First-principles data

o-ZrO2:Ce (Pca2₁, 6.25% of cations) with the dopants filling successive neighbouring cation planes stacked along [010] (σ = 0, Zr30Ce2O64 supercell) was studied in LDA (remark: not checked against measurements), where its VRH bulk modulus equals 221 GPa and its Hill-averaged shear modulus equals 105 GPa. Within LDA, orthorhombic Pca2_1 ZrO2 with Gd and Ge on 12.5% and 6.25% of the cation sites and compensating V_O on 3.12% of the O sites (unstressed, disorder represented by a single Zr26Gd4Ge2O62 quasirandom cell) (remark: not checked against measurements; the polar phase is strongly distorted) is found to have a VRH bulk modulus of 198 GPa and a Hill-averaged shear modulus of 82 GPa. polar orthorhombic HfO2 (space group 29) with cation-site Ni at 9.38% and compensating O vacancies on 4.69% of the O sublattice (unstressed, disorder represented by a single Hf29Ni3O61 quasirandom cell) was studied in r2SCAN (remark: not checked against measurements), where its VRH bulk modulus equals 199 GPa and its Hill-averaged shear modulus equals 91 GPa. Within r2SCAN+rVV10, t-phase HfO2 (P42/nmc) with 9.38% Be (cation-site basis) and 4.69% compensating O vacancies (O-site basis) (unstressed, disorder represented by a single Hf29Be3O61 quasirandom cell) (remark: not checked against measurements; the tetragonal cell is distorted, and is tetragonal only on average) is found to have a VRH bulk modulus of 190 GPa and a Hill-averaged shear modulus of 63 GPa. Within LDA, V,N-codoped polar orthorhombic ZrO2 (Pca2₁) with V on 12.5% of cation sites and N on 6.25% of anion sites (unstressed, disorder represented by a single Zr28V4O60N4 quasirandom cell) (remark: not checked against measurements; a more distorted form of the stress-free polar phase is lower) is found to have a VRH bulk modulus of 163 GPa and a Hill-averaged shear modulus of 72 GPa. Within LDA, cation-codoped polar orthorhombic ZrO2 containing Mg (3.12% of cation sites) and Nb (6.25% of cation sites) (unstressed, disorder represented by a single Zr29Nb2MgO64 quasirandom cell) (remark: not checked against measurements) is found to have a VRH bulk modulus of 217 GPa and a Hill-averaged shear modulus of 107 GPa. 12.5 cat% Y-doped polar orthorhombic ZrO2 (Pca21) with charge-compensating vacancies on 3.12% of the oxygen sites and dopants sequentially filling neighboring cation layers perpendicular to the c axis (σ = 0, Zr28Y4O62 supercell) was studied in HSE06 (remark: not checked against measurements; the polar phase is strongly distorted), where its VRH bulk modulus equals 196 GPa and its Hill-averaged shear modulus equals 87 GPa. Within r2SCAN+rVV10, tetragonal P42/nmc Hf0.5Zr0.5O2 co-doped with Al on 12.5% of cation sites and F on 6.25% of anion sites (unstressed, disorder represented by a single Hf14Zr14Al4O60F4 quasirandom cell) (remark: not checked against measurements; the tetragonal cell is distorted, and is tetragonal only on average) is found to have a VRH bulk modulus of 177 GPa and a Hill-averaged shear modulus of 56 GPa.